DFT results

Q: What does DFT (r2SCAN) give for Rb5Mn2O8(O2)2 (P-1)?
A: The density is 3.68 g/cc and the cohesive energy is 3.79 eV per atom.

Task: estimate the hybrid DFT (HSE06) result for CdIn2GeP4 (Pmn21).
Answer: magnetization M 0.00 μ_B/atom

Task: estimate the hybrid DFT (HSE06) result for Mg63Zn8GeN48 (Cm).
Answer: calculated SOC-corrected band gap 1.40 eV

Task: estimate the DFT (PBEsol) result for a (1 1 0) slab of Ba2Cu2Ga (Immm).
Answer: electron work function 2.02 eV

Q: What does DFT (r2SCAN) give for molybdenum disilicide (Pnma)?
A: The charge-current spin polarization P_j (majority spin positive) is 0.00 %, the minimum plasma frequency over all directions is 1.37 eV, the maximum plasma frequency over all directions is 1.66 eV, the resistivity–mean free path product is 95.7 10⁻¹⁶ Ω m², the best-axis ρλ product is 84.4 10⁻¹⁶ Ω m² and the ρ × λ (worst-case axis) is 103.5 10⁻¹⁶ Ω m².

Q: What does r²SCAN+U give for Sr4TiGeV2O12 (P4/mmm)?
A: The magnetization M is 0.00 μ_B/atom.

Q: What does hybrid DFT (HSE06) give for Rh6In3SbS4 (P2/m)?
A: The calculated E_g^dir is 0.58 eV, the calculated SOC-corrected band gap is 0.12 eV, the density is 8.18 g/cc and the energy above the lowest-energy combination of other phases is 3 meV/atom.

Task: estimate the DFT (r2SCAN) result for Cs3Ta2As4O12Cl (R-3).
Answer: density 4.85 g/cc and cohesive energy 5.00 eV per atom

Task: estimate the DFT (r2SCAN) result for Rh2GaAl (Fm-3m).
Answer: magnetization M 0.00 μ_B/atom

Task: estimate the DFT (r2SCAN) result for Co3Si (Cmcm).
Answer: density 8.11 g/cc, cohesive energy 4.94 eV per atom and DOS(E_F) 0.472 per eV per atom

Q: What does DFT (r2SCAN) give for the (102) surface of Cu2InBS4 (I-4)?
A: The specific surface energy is 0.48 J m⁻².

Task: estimate the r²SCAN+rVV10, against HSE06's band edges result for a H interstitial defect in Sb2TeSe2 (R3m).
Answer: deepest defect level measured from the nearest band edge 0.31 eV, donor CTL below the CB minimum 0.33 eV, acceptor level above the VBM 0.31 eV and formation energy of interstitial H⁺ with the Fermi level at the valence band maximum 1.04 eV